Calculated properties

HISS predicts that a (100) film of Sr2In2O5 (~14 Å thick, indexed on the ordered crystal's axes) has a calculated minimum direct band gap of 3.992 eV.